First-principles data

[the RPA on the spins' coupling (on r2SCAN+U's orbitals)] LiCoAsO4 in Pnma: lead of parallel spins by the RPA = -10 meV per magnetic atom, coupling across one anion by the RPA = -2.4 meV
[the RPA on the spins' coupling (on r2SCAN+U's orbitals)] Bi3FeO6 in Cmc2_1, #36 (remark: too small to rank the orders): lead of parallel spins by the RPA = -4 meV per magnetic atom
[the RPA on the spins' coupling (on r2SCAN+U's orbitals)] AlLiMo4O8 in Pmc2_1, #26: lead of parallel spins by the RPA = -160 meV per magnetic atom
[the RPA on the spins' coupling (on r2SCAN+U's orbitals)] Cr6La6O17 in C2, #5: lead of parallel spins by the RPA = -193 meV per magnetic atom